Relaxed structures from a DFT study of the etch step (*O)3Si(OCH3) + HF(g) + HF(g) → (*O)2SiF(OCH3) + *OH + HF(g) (HF breaking the Si-O back bond, with a second HF as the proton's relay) on α-cristobalite SiO2(101) with 4.9 OCH3 per nm²

They can include metastable forms, forms that only their symmetry keeps from distorting, and reference structures, such as a clean host or a free molecule. Many lattices were held, and may come from another functional. Learned potentials proposed many of the starting structures, and made any amorphous part.

A slab (8 C, 1 F, 33 H, 64 O and 32 Si atoms), relaxed in r2SCAN+rVV10 with the first 40 atoms held:
138
Lattice="12.8567 0 0 -2.0524 12.6918 0 0 0 25" pbc="T T F"
H 7.08 2.814 6
H 3.353 5.987 6
H -0.375 9.16 6
H 8.755 12.333 6
H 1.73 0.184 6.474
H 10.859 3.357 6.474
H 7.132 6.53 6.474
H 3.405 9.703 6.474
O 5.86 1.102 7.332
O 2.133 4.275 7.332
O 11.262 7.448 7.332
O 7.535 10.621 7.332
Si 6.589 2.542 7.355
Si 2.862 5.715 7.355
Si -0.866 8.888 7.355
Si 8.264 12.061 7.355
Si 2.254 0.295 7.843
O 9.267 0.518 7.774
Si 11.383 3.467 7.843
O 5.539 3.691 7.774
Si 7.656 6.64 7.843
O 1.812 6.864 7.774
Si 3.929 9.813 7.843
O 10.941 10.037 7.774
O 0 2.816 7.898
O 9.129 5.989 7.898
O 5.402 9.162 7.898
O 1.675 12.335 7.898
Si 5.232 0.017 8.345
O 2.383 1.84 8.29
Si 1.505 3.19 8.345
O 11.512 5.013 8.29
Si 10.634 6.363 8.345
O 7.785 8.186 8.29
Si 6.907 9.536 8.345
O 4.058 11.358 8.29
O 7.806 2.577 8.414
O 4.078 5.75 8.414
O 0.351 8.923 8.414
O 9.481 12.096 8.414
Si 9.102 1.718 8.846
Si 5.377 4.891 8.847
Si 1.651 8.066 8.848
Si 10.779 11.238 8.843
O 10.408 2.669 8.87
O 6.679 5.847 8.866
O 2.953 9.024 8.865
O -0.772 12.192 8.867
O 5.277 0.635 9.845
O 1.518 3.853 9.816
O 10.657 7.022 9.821
O 6.989 10.145 9.829
O 8.879 1.102 10.332
O 5.178 4.282 10.328
O 1.46 7.486 10.34
O 10.576 10.652 10.331
H 5.437 11.935 10.958
O 0.164 2.215 11.319
Si 0.933 3.637 11.301
O 9.235 5.428 11.306
Si 10.053 6.821 11.304
Si 6.346 9.961 11.3
Si 4.711 0.497 11.355
O 5.567 8.553 11.408
O 5.265 11.154 11.501
O 1.96 11.741 11.473
O 3.621 1.648 11.673
O -0.094 4.82 11.682
O 9.061 8.035 11.683
Si 9.515 1.365 11.807
Si 5.773 4.478 11.821
Si 2.044 7.675 11.838
Si -1.677 10.864 11.814
O 10.965 0.669 11.9
O 7.244 3.82 11.931
O -0.2 10.216 11.907
O 3.509 7.014 11.961
O 9.686 2.945 12.095
O 5.922 6.046 12.18
O 2.176 9.234 12.243
O -1.532 12.429 12.189
Si 12.478 1.073 12.318
Si 8.759 4.256 12.31
O 5.927 0.714 12.389
O 2.151 3.702 12.356
O 11.261 6.839 12.378
Si 5.032 7.38 12.377
O 7.541 10.052 12.387
Si 1.305 10.588 12.38
Si 3.431 2.82 12.788
O 4.76 3.747 12.847
Si -0.291 5.986 12.794
O 1.024 6.933 12.849
Si 8.85 9.198 12.797
O 8.538 0.681 12.887
O 10.178 10.137 12.854
Si 7.058 0.686 13.531
O 12.561 1.653 13.828
O 8.912 4.817 13.816
H 4.146 10.483 13.756
O 5.143 7.88 13.91
O 1.325 11.132 13.91
F 6.938 2.05 14.335
O 3.063 2.255 14.253
O -0.584 5.412 14.275
O 8.56 8.616 14.274
H 5.834 10.483 14.329
C 4.82 10.833 14.539
H 0.686 3.798 14.647
H 9.85 7.012 14.619
O 4.79 12.255 14.65
H 10.14 3.367 14.679
H 6.592 6.605 14.7
H 4.251 0.625 14.785
H 1.042 0.499 14.918
H -0.315 10.299 14.885
C 0.005 0.845 14.964
C 9.366 4.089 14.957
C 5.665 7.108 14.989
H 1.194 9.355 15.001
C 0.775 10.368 14.978
H 10.138 12.673 15.027
C 0.394 4.757 15.082
C 9.53 7.95 15.08
C 3.916 1.588 15.18
H 1.284 5.385 15.201
H 10.405 8.589 15.241
H 4.933 6.362 15.319
H 4.782 2.205 15.428
H 8.529 3.57 15.429
H 4.493 10.425 15.497
H 9.799 4.808 15.655
H 5.877 7.794 15.81
H -0.128 1.463 15.854
H 1.021 10.874 15.913
H 9.064 7.736 16.044
H 3.332 1.408 16.085
H -0.054 4.584 16.063

A slab (8 C, 1 F, 33 H, 64 O and 32 Si atoms), relaxed in r2SCAN+rVV10 with the first 40 atoms held:
138
Lattice="12.8567 0 0 -2.0524 12.6918 0 0 0 25" pbc="T T F"
H 7.08 2.814 6
H 3.353 5.987 6
H -0.375 9.16 6
H 8.755 12.333 6
H 1.73 0.184 6.474
H 10.859 3.357 6.474
H 7.132 6.53 6.474
H 3.405 9.703 6.474
O 5.86 1.102 7.332
O 2.133 4.275 7.332
O 11.262 7.448 7.332
O 7.535 10.621 7.332
Si 6.589 2.542 7.355
Si 2.862 5.715 7.355
Si -0.866 8.888 7.355
Si 8.264 12.061 7.355
Si 2.254 0.295 7.843
O 9.267 0.518 7.774
Si 11.383 3.467 7.843
O 5.539 3.691 7.774
Si 7.656 6.64 7.843
O 1.812 6.864 7.774
Si 3.929 9.813 7.843
O 10.941 10.037 7.774
O 0 2.816 7.898
O 9.129 5.989 7.898
O 5.402 9.162 7.898
O 1.675 12.335 7.898
Si 5.232 0.017 8.345
O 2.383 1.84 8.29
Si 1.505 3.19 8.345
O 11.512 5.013 8.29
Si 10.634 6.363 8.345
O 7.785 8.186 8.29
Si 6.907 9.536 8.345
O 4.058 11.358 8.29
O 7.806 2.577 8.414
O 4.078 5.75 8.414
O 0.351 8.923 8.414
O 9.481 12.096 8.414
Si 9.1 1.718 8.842
Si 5.377 4.891 8.847
Si 1.651 8.066 8.848
Si 10.78 11.238 8.844
O 10.408 2.666 8.871
O 6.679 5.847 8.866
O 2.953 9.023 8.863
O -0.773 12.195 8.866
O 5.282 0.628 9.848
O 1.515 3.842 9.821
O 10.658 7.022 9.821
O 6.99 10.149 9.828
O 8.853 1.104 10.323
O 5.179 4.283 10.328
O 1.464 7.484 10.339
O 10.591 10.65 10.333
H 5.419 11.926 10.94
Si 0.946 3.644 11.315
O 9.249 5.419 11.306
Si 10.057 6.819 11.305
Si 6.341 9.96 11.295
Si 4.706 0.489 11.355
O 0.185 2.219 11.37
O 5.563 8.551 11.391
O 5.261 11.154 11.498
O 1.946 11.74 11.477
O 3.625 1.656 11.657
O -0.078 4.831 11.689
O 9.056 8.027 11.684
Si 9.499 1.356 11.791
Si 5.78 4.481 11.818
Si 2.051 7.687 11.836
Si -1.684 10.868 11.825
O 10.947 0.652 11.85
O 7.251 3.822 11.924
O 3.51 7.008 11.963
O -0.205 10.237 11.96
O 9.686 2.932 12.095
O 5.925 6.047 12.179
O 2.2 9.251 12.21
O -1.557 12.435 12.203
Si 12.441 1.071 12.319
Si 8.766 4.25 12.308
O 5.917 0.708 12.398
O 2.169 3.709 12.364
O 11.263 6.841 12.381
Si 5.033 7.382 12.368
O 7.529 10.041 12.39
Si 1.313 10.585 12.412
Si 3.448 2.818 12.783
Si -0.281 6 12.798
O 1.026 6.957 12.848
Si 8.84 9.19 12.797
O 8.537 0.669 12.882
O 4.776 3.745 12.85
O 10.161 10.137 12.851
Si 7.057 0.678 13.531
O 12.432 1.633 13.84
O 8.918 4.806 13.817
H 4.154 10.48 13.76
O 5.162 7.898 13.895
O 1.385 11.036 13.965
O 3.101 2.228 14.243
F 6.954 2.047 14.33
O -0.562 5.423 14.28
O 8.562 8.608 14.277
H 5.837 10.476 14.349
C 4.823 10.828 14.548
H -0.025 12.45 14.549
H 9.819 6.987 14.649
H 10.184 3.385 14.666
H 0.603 3.746 14.702
H -0.558 10.749 14.667
O 4.8 12.253 14.655
H 10.776 0.801 14.799
H 6.529 6.624 14.811
C 0.293 11.43 14.787
C 11.865 0.873 14.906
H 10.229 12.551 14.937
H 4.413 0.788 14.986
C 9.39 4.082 14.952
C 5.547 7.072 14.99
C 0.427 4.76 15.07
H 1.37 5.317 15.062
C 9.554 7.959 15.072
C 3.997 1.766 15.249
H 4.811 6.278 15.161
H 10.457 8.574 15.15
H 4.815 2.473 15.4
H 8.568 3.537 15.42
H 4.481 10.426 15.502
H 9.807 4.806 15.655
H 12.1 1.383 15.841
H 0.628 11.391 15.825
H 5.6 7.706 15.876
H 0.051 4.714 16.094
H 9.133 7.817 16.07
H 3.426 1.666 16.175

A slab (8 C, 1 F, 33 H, 64 O and 32 Si atoms), relaxed in r2SCAN+rVV10 with the first 40 atoms held:
138
Lattice="12.8567 0 0 -2.0524 12.6918 0 0 0 25" pbc="T T F"
H 7.08 2.814 6
H 3.353 5.987 6
H -0.375 9.16 6
H 8.755 12.333 6
H 1.73 0.184 6.474
H 10.859 3.357 6.474
H 7.132 6.53 6.474
H 3.405 9.703 6.474
O 5.86 1.102 7.332
O 2.133 4.275 7.332
O 11.262 7.448 7.332
O 7.535 10.621 7.332
Si 6.589 2.542 7.355
Si 2.862 5.715 7.355
Si -0.866 8.888 7.355
Si 8.264 12.061 7.355
Si 2.254 0.295 7.843
O 9.267 0.518 7.774
Si 11.383 3.467 7.843
O 5.539 3.691 7.774
Si 7.656 6.64 7.843
O 1.812 6.864 7.774
Si 3.929 9.813 7.843
O 10.941 10.037 7.774
O 0 2.816 7.898
O 9.129 5.989 7.898
O 5.402 9.162 7.898
O 1.675 12.335 7.898
Si 5.232 0.017 8.345
O 2.383 1.84 8.29
Si 1.505 3.19 8.345
O 11.512 5.013 8.29
Si 10.634 6.363 8.345
O 7.785 8.186 8.29
Si 6.907 9.536 8.345
O 4.058 11.358 8.29
O 7.806 2.577 8.414
O 4.078 5.75 8.414
O 0.351 8.923 8.414
O 9.481 12.096 8.414
Si 9.103 1.717 8.846
Si 5.378 4.889 8.847
Si 1.651 8.065 8.847
Si 10.78 11.24 8.84
O 10.407 2.673 8.866
O 6.679 5.847 8.867
O 2.954 9.027 8.875
O -0.771 12.192 8.869
O 5.254 0.649 9.836
O 1.527 3.844 9.82
O 10.66 7.006 9.829
O 6.925 10.158 9.833
O 8.905 1.109 10.326
O 5.18 4.268 10.324
O 1.463 7.476 10.337
O 10.586 10.637 10.323
O 0.223 2.137 11.296
Si 0.967 3.571 11.307
O 9.317 5.328 11.304
Si 10.091 6.746 11.317
O 5.727 8.337 11.294
Si 6.361 9.831 11.313
Si 4.752 0.433 11.353
O 2.131 11.609 11.449
H 4.294 10.6 11.596
O 3.58 1.482 11.73
O -0.072 4.727 11.732
O 9.072 7.924 11.738
Si 9.554 1.284 11.794
Si 5.803 4.365 11.814
Si 2.083 7.61 11.825
O -0.14 10.182 11.838
Si -1.633 10.81 11.795
O 5.204 10.881 11.752
O 11.014 0.6 11.858
O 7.289 3.736 11.865
O 3.557 6.958 11.891
O 9.718 2.852 12.165
O -1.491 12.363 12.217
Si 12.515 1.01 12.301
O 2.198 3.621 12.349
Si 8.791 4.171 12.304
O 5.928 5.905 12.28
Si 5.085 7.276 12.332
O 2.224 9.163 12.269
O 7.595 9.995 12.345
O 5.963 0.691 12.372
O 11.316 6.785 12.374
Si 1.354 10.527 12.361
Si 3.446 2.704 12.798
O 4.814 3.57 12.812
Si -0.25 5.924 12.811
O 1.086 6.846 12.838
Si 8.889 9.14 12.795
O 10.243 10.043 12.827
O 8.607 0.539 12.863
Si 7.12 0.591 13.479
O 12.578 1.61 13.805
O 8.883 4.764 13.804
O 5.161 7.893 13.825
O 1.329 11.119 13.866
F 7.038 1.967 14.283
O 3.084 2.2 14.288
O -0.541 5.394 14.309
O 8.585 8.629 14.299
H 6.69 11.226 14.536
O 4.793 12.111 14.534
H 9.733 6.918 14.62
H 5.309 10.115 14.559
H 9.957 3.229 14.725
H 0.628 3.703 14.664
H 4.23 0.531 14.794
H 6.526 6.617 14.752
H -0.382 10.372 14.788
H 1.06 0.483 14.92
C 0.701 10.44 14.947
C 5.683 11.069 14.931
C 0.021 0.823 14.954
C 9.291 4.061 14.976
C 5.623 7.191 14.977
H 10.16 12.647 15.027
C 0.431 4.691 15.086
H 1.37 5.254 15.137
C 9.531 7.892 15.072
H 1.109 9.43 15.071
C 3.957 1.516 15.185
H 10.473 8.443 15.168
H 4.862 2.1 15.37
H 4.845 6.517 15.35
H 8.414 3.679 15.504
H 9.836 4.762 15.612
H 5.856 7.932 15.743
H -0.121 1.453 15.834
H 0.891 11.012 15.856
H 5.72 11.053 16.023
H 3.418 1.384 16.125
H 0.027 4.582 16.094
H 9.102 7.745 16.065

A slab (8 C, 1 F, 33 H, 64 O and 32 Si atoms), relaxed in r2SCAN+rVV10 with the first 40 atoms held:
138
Lattice="12.8567 0 0 -2.0524 12.6918 0 0 0 25" pbc="T T F"
H 7.08 2.814 6
H 3.353 5.987 6
H -0.375 9.16 6
H 8.755 12.333 6
H 1.73 0.184 6.474
H 10.859 3.357 6.474
H 7.132 6.53 6.474
H 3.405 9.703 6.474
O 5.86 1.102 7.332
O 2.133 4.275 7.332
O 11.262 7.448 7.332
O 7.535 10.621 7.332
Si 6.589 2.542 7.355
Si 2.862 5.715 7.355
Si -0.866 8.888 7.355
Si 8.264 12.061 7.355
Si 2.254 0.295 7.843
O 9.267 0.518 7.774
Si 11.383 3.467 7.843
O 5.539 3.691 7.774
Si 7.656 6.64 7.843
O 1.812 6.864 7.774
Si 3.929 9.813 7.843
O 10.941 10.037 7.774
O 0 2.816 7.898
O 9.129 5.989 7.898
O 5.402 9.162 7.898
O 1.675 12.335 7.898
Si 5.232 0.017 8.345
O 2.383 1.84 8.29
Si 1.505 3.19 8.345
O 11.512 5.013 8.29
Si 10.634 6.363 8.345
O 7.785 8.186 8.29
Si 6.907 9.536 8.345
O 4.058 11.358 8.29
O 7.806 2.577 8.414
O 4.078 5.75 8.414
O 0.351 8.923 8.414
O 9.481 12.096 8.414
Si 9.103 1.717 8.841
Si 5.376 4.891 8.843
Si 1.649 8.059 8.848
Si 10.771 11.238 8.84
O 10.408 2.67 8.857
O 6.678 5.849 8.865
O 2.95 9.022 8.869
O -0.773 12.184 8.87
O 1.561 3.867 9.811
O 10.717 7.045 9.806
O 6.937 10.157 9.844
O 5.258 0.586 9.871
O 8.927 1.113 10.326
O 5.191 4.269 10.32
O 1.47 7.409 10.315
O 10.484 10.664 10.32
O 9.209 5.506 11.235
O 0.378 2.127 11.305
Si 1.046 3.593 11.311
Si 10.118 6.831 11.282
Si 4.679 0.354 11.364
O 5.591 8.55 11.395
Si 6.408 9.944 11.353
O 1.817 11.645 11.39
Si 9.671 1.465 11.715
O 3.711 1.586 11.747
O -0.056 4.686 11.742
O 9.171 8.064 11.68
O -0.276 10.056 11.743
O 11.094 0.704 11.801
O 9.876 3.066 11.834
Si 5.851 4.458 11.785
Si 2.046 7.589 11.816
Si -1.696 10.811 11.774
O 5.476 11.193 11.776
O 7.325 3.8 11.852
O 3.542 6.997 11.947
O 5.967 6.029 12.145
Si 8.844 4.26 12.182
O 2.064 9.141 12.216
O -1.445 12.354 12.182
Si 12.604 1.022 12.285
Si 1.185 10.482 12.308
O 2.28 3.694 12.351
O 11.313 6.752 12.366
Si 5.068 7.36 12.352
O 7.604 9.977 12.437
O 5.835 0.289 12.51
Si 3.546 2.802 12.807
O 4.893 3.701 12.847
Si -0.258 5.887 12.81
O 1.079 6.799 12.84
Si 8.923 9.156 12.843
O 8.715 1.034 12.939
O 10.201 10.154 12.898
Si 4.657 11.732 13.049
O 3.751 10.532 13.621
H 9.061 0.493 13.651
O 9.014 4.734 13.722
O -0.228 1.581 13.808
O 0.998 11.047 13.824
O 5.217 7.839 13.891
O 3.216 2.282 14.304
O -0.56 5.363 14.309
O 8.678 8.524 14.307
F 5.507 12.116 14.344
H 10.283 3.307 14.552
H 0.663 3.71 14.665
H 9.809 6.818 14.684
H 0.44 9.232 14.71
H -0.818 10.491 14.675
H 4.039 0.438 14.782
H 1.214 0.489 14.834
C 9.377 3.871 14.795
H 6.584 6.567 14.807
C 0.255 10.311 14.791
C 0.171 0.802 14.934
H 5.153 1.823 14.948
H 8.564 3.175 15.026
H 4.866 6.134 15.044
C 5.576 6.966 14.956
H 10.643 8.359 15.001
H 2.991 9.252 15.005
C 3.595 10.161 14.98
H 10.34 12.608 15.047
C 4.118 1.49 15.075
C 0.424 4.687 15.093
C 9.681 7.837 15.056
H 1.341 5.281 15.167
H 4.565 9.952 15.436
H 3.084 10.949 15.544
H 9.579 4.496 15.667
H 0.069 1.43 15.821
H 0.567 10.644 15.784
H 5.557 7.548 15.88
H 3.837 1.595 16.125
H 0.008 4.549 16.093
H 9.352 7.808 16.097
